| formula | space group | functional | remark | result |
|---|---|---|---|---|
| Zr2NiGeSi | C2/m | r2SCAN | - | plasma frequency 2.77 eV; rms Fermi velocity 2.73 ×10⁵ m/s; resistivity times mean free path 21.5 ×10⁻¹⁶ Ω m²; lowest plasma frequency 2.64 eV; highest plasma frequency 2.90 eV; resistivity times mean free path along best axis 20.2 ×10⁻¹⁶ Ω m² |
| Pd4CuSb | Cmmm | r2SCAN | - | shear modulus 29.8 GPa; Young's modulus 84.2 GPa; Poisson ratio 0.41; density 11 g/cm³; hydrostatic bulk modulus 159 GPa; universal anisotropy index 19 |
| HfNb2Mn | Immm | r2SCAN | metallic, and in good metals electrons carry most of the heat | bulk over shear modulus 2.71; longitudinal sound speed 4.98 km/s; transverse sound speed 2.48 km/s; mean sound speed 2.78 km/s; Debye temperature 322 K; minimum lattice thermal conductivity 0.84 W/(m K) |
| SrCuF4 | No. 36 | HSE06 | - | sizes of the largest moments within atomic spheres (Cu) 0.82 μB |
| Na3Ac2PuSe6 | No. 12 | r²SCAN+rVV10 | - | mean Bader charge (Na) 0.86 e; mean Bader charge (Ac) 1.98 e; mean Bader charge (Pu) 1.75 e; mean Bader charge (Se) -1.38 e |
| Sc3Ir2Zn | No. 123 | r2SCAN | - | width of hyperbolic range 0.00 eV; mean interband ε2 from 800 to 2500 nm 41 |
| Sr3Rh4Al12 | No. 194 | r2SCAN | metallic, and in good metals electrons carry most of the heat | bulk over shear modulus 1.49; longitudinal sound speed 6.39 km/s; transverse sound speed 3.80 km/s; mean sound speed 4.21 km/s; Debye temperature 481 K; minimum lattice thermal conductivity 1.1 W/(m K) |
| Ta3Nb4 | No. 139 | r2SCAN | - | interband ε2 (0.5 eV) 12; interband ε2 (0.75 eV) 6.2; interband ε2 (1 eV) 6.8; interband ε2 (1.25 eV) 8.8; interband ε2 (1.5 eV) 9.4; interband ε2 (2 eV) 11 |
| V3FeCo4 | No. 38 | r2SCAN | - | mean Bader charge (V) 0.98 e; mean Bader charge (Fe) -0.62 e; mean Bader charge (Co) -0.58 e |
| CsNa3PbO4 | P-1 | r2SCAN | - | hole mass (at 24° from [1−10]) 15 m_e; hole mass (at 8° from [110]) 22 m_e; hole mass (at 9° from the normal to the ab plane) 28 m_e |
| ScRhAuZn | No. 216 | r2SCAN | - | interband ε2 (0.5 eV) 33; interband ε2 (0.75 eV) 18; interband ε2 (1 eV) 27; interband ε2 (1.25 eV) 12; interband ε2 (1.5 eV) 9.8; interband ε2 (2 eV) 8.0 |
| K2VSe3 | No. 2 | r²SCAN+rVV10 | - | nearest neighbours (V–Se) 2.27 Å; nearest neighbours (K–Se) 3.28 Å |
| Zr4AlGe | No. 97 | r2SCAN | - | resistivity times mean free path along worst axis 16.5 ×10⁻¹⁶ Ω m² |
| RhIrGe4 | No. 15 | r2SCAN | - | width of hyperbolic range 0.00 eV; mean interband ε2 from 800 to 2500 nm 32 |
| Ca2Au2In | No. 127 | r2SCAN | - | elastic constant (C11) 75.0 GPa; elastic constant (C12) 52.1 GPa; elastic constant (C13) 47.5 GPa; elastic constant (C33) 66.6 GPa; elastic constant (C44) 29.5 GPa; elastic constant (C66) 25.1 GPa |
| NiCu4Au5 | P4/mmm | r2SCAN | - | plasma frequency 6.91 eV; rms Fermi velocity 8.95 ×10⁵ m/s; resistivity times mean free path 9.53 ×10⁻¹⁶ Ω m² |
| RhTeS2 | No. 166 | r2SCAN | - | mean Bader basin volume (Rh) 14.2 Å³; mean Bader basin volume (Te) 30.7 Å³; mean Bader basin volume (S) 19.9 Å³ |
| Y3CSb | No. 127 | r2SCAN | - | colour CIELAB (L*) 65; colour CIELAB (a*) 5; colour CIELAB (b*) 4; colour CIELAB (C*) 6 |
| Y4AuTe3 | No. 65 | r²SCAN+rVV10 | - | volume 28.5 Å³ per atom |
| Ca3Pd4Al2 | No. 12 | r2SCAN | - | unscreened plasma energy of free electrons 4.77 eV; least unscreened plasma energy over polarisations 2.97 eV; lowest plasmon 7.33 eV; plasmonic quality −ε1/ε2 at 633 nm 1.1; sunlight absorbed by an opaque piece 33 %; daylight through a 10 nm film 49 % |
| US2O9 | P-1 | r2SCAN | - | electrons per atom (filled shells, O 2p) 4.7; band centre from the valence band top (filled shells, O 2p) -2.78 eV |
| BaSrS2 | P63/mmc | r²SCAN+rVV10 | - | mean electron mass 0.58 electron masses |
| Nb5W4Al | No. 123 | r2SCAN | - | states at the Fermi level per eV per atom of its element (Nb 4d) 0.35; states at the Fermi level per eV per atom of its element (W 5d) 0.41; states at the Fermi level per eV per atom of its element (Al 3p) 0.14 |
| Na2AsH | No. 107 | r²SCAN shifted to the HSE06 gap | - | refractive index at long wavelengths 2.16; electronic permittivity 4.68; refractive index at 589 nm 2.42; birefringence at long wavelengths 0.224; birefringence at 589 nm 0.423; onset of direct absorption at 1 per μm 1.74 eV |